Calculated properties

hexagonal Ti7HfS8 (P-6m2)
functional: r2SCAN meta-GGA
energy of formation: -1.66 eV/atom